Computed values

Pd₄Al₃In₅ (P4̄3m) by HSE03 -> electronic DOS in a window of about ±0.4 eV centered on the Fermi energy 0.355 states/eV per atom